Calculated properties

Within an independent-particle absorption spectrum (r2SCAN, shifted to HSE06's gap), AlGeO3 in P-31m (gap: HSE06, wavelength: 193, thickness: 500) is found to have a calculated offset of the absorption edge above E_g of 0.03 eV, a real part of the complex refractive index at 193 nm of 2.19 and an optical birefringence at 193 nm of 0.122.
Within an independent-particle absorption spectrum (r2SCAN, shifted to HSE06's gap), Cd2GeTe4 in I-4 is found to have a calculated offset of the absorption edge above E_g of 0.11 eV, an optical birefringence at 589 nm of 0.222 and a real part of the complex refractive index at 589 nm of 4.01.
Fe9O10 in P-1 (gap: HSE06, wavelength: 496, thickness: 200) was studied in an independent-particle absorption spectrum (r2SCAN+U, shifted to HSE06's gap), where its calculated offset of the absorption edge above E_g equals 0.11 eV, its real part of the complex refractive index at 496 nm equals 2.10 and its optical birefringence at 496 nm equals 0.719.
GaNaTeO5 in C2/c (gap: HSE06, wavelength: 589, thickness: 500) was studied in an independent-particle absorption spectrum (r2SCAN, shifted to HSE06's gap), where its calculated offset of the absorption edge above E_g equals 0.67 eV, its real part of the complex refractive index at 589 nm equals 1.81 and its optical birefringence at 589 nm equals 0.013.
Within an independent-particle absorption spectrum (r2SCAN, shifted to HSE06's gap), PdSe2O5 in C2/c is found to have a calculated offset of the absorption edge above E_g of 0.52 eV, an optical birefringence at 589 nm of 0.048 and a real part of the complex refractive index at 589 nm of 2.09.
Within DFT (r2SCAN), GaInZnSe4 in I-4 (gap: own, wavelength: 589, thickness: 500) is found to have a calculated offset of the absorption edge above E_g of 0.04 eV, a calculated Kane energy at the minimum direct band gap of 6.95 eV, a real part of the complex refractive index at 589 nm of 2.81 and an optical birefringence at 589 nm of 0.049.
Within r2SCAN+U, calcite-type FeBO3 in R-3c (gap: own, wavelength: 1150, thickness: 200) is found to have a calculated offset of the absorption edge above E_g of 0.08 eV, a calculated Kane energy at the minimum direct band gap of 0.06 eV, a real part of the complex refractive index at 1150 nm of 2.20 and an optical birefringence at 1150 nm of 0.077. Measurements on FeBO3 (R-3c) find a refractive index of 2.1 (calcite type, single crystal, at 525 nm).
Within an independent-particle absorption spectrum (r2SCAN+rVV10, shifted to HSE06's gap), ordered Ga0.5Al0.5N in P3m1 is found to have a calculated offset of the absorption edge above E_g of 0.02 eV, an optical birefringence at 589 nm of 0.038 and a real part of the complex refractive index at 589 nm of 2.15.
Within DFT (r2SCAN), chalcopyrite BeSnAs2 in I-42d (gap: own, wavelength: 2000, thickness: 500) is found to have a calculated offset of the absorption edge above E_g of 0.46 eV, a calculated Kane energy at the minimum direct band gap of 0.00 eV, a real part of the complex refractive index at 2000 nm of 3.29 and an optical birefringence at 2000 nm of 0.145.
Within an independent-particle absorption spectrum (r2SCAN, shifted to HSE06's gap), ilmenite-type zinc metatitanate in R-3 (gap: HSE06, wavelength: 589, thickness: 500) is found to have a calculated offset of the absorption edge above E_g of 0.12 eV, a real part of the complex refractive index at 589 nm of 2.25 and an optical birefringence at 589 nm of 0.155.
double perovskite strontium yttrium niobate (gap: HSE06, wavelength: 589, thickness: 500) was studied in an independent-particle absorption spectrum (r2SCAN, shifted to HSE06's gap), where its calculated offset of the absorption edge above E_g equals 0.20 eV, its real part of the complex refractive index at 589 nm equals 2.05 and its optical birefringence at 589 nm equals 0.011.
Within an independent-particle absorption spectrum (r2SCAN, shifted to HSE06's gap), AlTa2O6 in Cmmm (gap: HSE06, wavelength: 589, thickness: 500) is found to have a calculated offset of the absorption edge above E_g of 0.11 eV, a real part of the complex refractive index at 589 nm of 1.95 and an optical birefringence at 589 nm of 0.404.